Calculated properties

In4YN5 (I4/m, #87) by PBEsol -> electron effective mass m* 0.09 mₑ
Ga7InSe8 (P3m1, #156), applied [1-100]–[0001] shear of +1.2% by RPBE+D3 -> electron effective mass m* 0.13 mₑ
rock-salt barium selenide (Fm-3m, #225), 0.5 GPa by PBE+D3(BJ) -> electron effective mass m* 0.39 mₑ
TiSiC2 (P3m1, #156), +1% isotropic strain within the (0001) plane by PBEsol (remark: doubtful) -> electron effective mass m* 0.81 mₑ